Task: estimate the r2SCAN result for zinc-site silver (Ag_Zn) in rhombohedral Sc4Ir2PdZn [R-3m, rhombohedral] (1 in 4) (remark: doubtful).
Answer: substitution energy 0.33 eV

Task: estimate the SevenNet-0 (machine-learned potential) result for monoclinic Mg8Sn2Se5STe4 [Pm, monoclinic].
Answer: ΔEf -0.91 eV atom⁻¹

Q: What does HSE06 give for the (100) surface of tetragonal Pt2AgGa2 [P4/mbm, tetragonal] (11.1 Å film)?
A: The work function φ is 4.99 eV.

Task: estimate the r2SCAN result for the (010) surface of monoclinic FePdSb4 [P2_1/c, monoclinic] (12.7 Å film).
Answer: work function φ 4.33 eV

Q: What does PBEsol give for the (11-20) surface of rhombohedral MgVN2 [R-3m, rhombohedral] (5.8 Å film)?
A: The work function φ is 3.39 eV.

Task: estimate the r2SCAN+SOC result for tetragonal WMo3Ge5Si3 [P4mm, tetragonal].
Answer: near-Fermi-level density of states (DOS, window half-width ≈ 0.4 eV) 0.163 states/eV per atom

Q: What does PET-OMat-S (machine-learned potential) give for monoclinic Ti3RhIr8 [P2/m, monoclinic]?
A: The B0 is 280 GPa.

Q: What does WC give for the (001) surface of tetragonal AuAl8 [I4/mmm, tetragonal] (8.0 Å film)?
A: The near-Fermi-level density of states (DOS, window half-width ≈ 0.2 eV) is 0.458 states/eV per atom.

Q: What does r2SCAN-L give for tetragonal Ti2Rh [I4/mmm, tetragonal]?
A: The near-Fermi-level density of states (DOS, window half-width ≈ 0.2 eV) is 0.478 states/eV per atom and the mean magnitude of the group velocity on the Fermi surface is 3.977 10⁵ m/s.

Task: estimate the r2SCAN result for the (100) surface of orthorhombic KAu3Sn3 [Pmmn, orthorhombic] (9.3 Å film).
Answer: mean NN distance 2.856 Å, distance between the top and bottom atomic planes of the slab 7.650 Å and shortest interatomic contact 2.717 Å

Task: estimate the PET-OMat-S (machine-learned potential) result for Ca2Zn7Ga [P-4m2].
Answer: shear modulus (VRH average) 16.21 GPa, isotropic Young's modulus in the Voigt–Reuss–Hill (VRH) scheme 44.11 GPa, elastic stiffness coefficient c11 66.48 GPa, elastic stiffness coefficient c12 38.81 GPa, elastic stiffness coefficient c13 49.32 GPa and elastic stiffness coefficient c33 72.71 GPa

Q: What does SG4 give for Sc4Ir2In [R-3m]?
A: The near-Fermi-level density of states (DOS, window half-width ≈ 0.4 eV) is 0.614 states/eV per atom.

Task: estimate the PBEsol result for the (010) surface of In2Ga2N3As [Cm] (5.1 Å film).
Answer: mean NN distance 2.027 Å, distance between the top and bottom atomic planes of the slab 4.659 Å and shortest interatomic contact 1.861 Å

Task: estimate the HSE06 result for the (10-10) surface of rhombohedral InSbTe2 [R-3m, rhombohedral] (7.7 Å film).
Answer: calculated direct gap Eg,dir 0.592 eV

Task: estimate the HSE06 result for monoclinic Cd3Zn5S2Te6 [Cm, monoclinic].
Answer: calculated maximum gap around the Fermi energy 1.242 eV and calculated HOMO-LUMO gap 1.242 eV

Task: estimate the PET-MAD-S 1.6 (machine-learned potential) result for InSbSnS [R3m].
Answer: volume per atom 30.9 Å^3/atom